{"formula": "α-cristobalite SiO2(101) slab bearing 4.9 single silanols (≡Si-OH) per square nanometer of surface", "case": "loss peak (mostly the O-H stretch of weakly hydrogen-bonded OH bonded to Si) in the infrared difference spectrum (after less before, reacting groups only, field normal to the surface, 20 cm-1 line width) of the step O-H* + SiH2I2 → O-SiH2I* + HI, supercell cross-section 1.6 nm²", "xc": "r2SCAN+rVV10", "remark": "such values missed their lab check in r2SCAN+rVV10; the product may have lower forms", "ν̃_harm [cm^-1]": 3773}